Calculated properties

Formula; Space group; Case; Method; Volume [Å³/atom]
Ga2Al2As3Bi; Pm; ε_biax = +3% in the (001) plane; GFN1-xTB (tight binding); 27.4